| Formula | Symmetry | Method | Remark | Enthalpy of formation [eV atom⁻¹] |
|---|---|---|---|---|
| Ca4Ag | I4/m | PET-OMAD-S (machine-learned potential) | - | -0.1 |
| BaPt2P4 | Immm | r2SCAN | - | -0.8 |
| Y2Co3Ge | R-3m | PBEsol | - | -0.4 |
| Cs4Ba3SrBi4 | I-42m | PET-OMAD-S (machine-learned potential) | - | -0.7 |
| Sc2SnSe2S2 | Cm | r2SCAN | - | -1.6 |
| TiV2Si2 | P4/mbm | r2SCAN | - | -0.7 |
| W2IrRh | Pmm2 | PBEsol | - | -0.3 |
| Bi2O2BrI | P4mm | PBEsol+D3(BJ) | doubtful: it relaxed to a cell whose proportions differ from the given one's by over 8% | -1.4 |
| MgHe2TiF6 | Fm-3m | r²SCAN+D3(BJ) | - | -3.0 |
| Pb4ZnS4Se | R3m | r2SCAN | - | -0.5 |
| Al3Ga2N4P | Imm2 | PBEsol | - | -0.9 |
| TaRh | P2_1/m | r2SCAN | - | -0.5 |